{"formula": "PbGeSeTe", "sg": "R3m", "xc": "HSE", "theoretical band gap [eV]": 0.80}
{"formula": "HfTi2SiC4", "sg": "P3m1", "xc": "HISS+SOC", "theoretical band gap [eV]": 1.64}